compound & space group & system & theory & remark & binding energy of interstitial S to the vacancy (positive if they attract, without zero-point energy) [eV] & binding energy of interstitial S to the vacancy (positive if they attract, with zero-point energy from r2SCAN) [eV] \\
\hline
IrO2 & P42/mnm, No. 136 & one S atom captured by the O monovacancy, 3 Ir and 1 O around the sulfur atom & PBEsol on rescaled r2SCAN geometries & not checked against measurements & 5.12 & 5.14 \\